Calculated properties

ruthenium gallium germanide (Ru2Ga2Ge) in P-3m1, #164; RPA@r2SCAN; E_form -0.2 eV/atom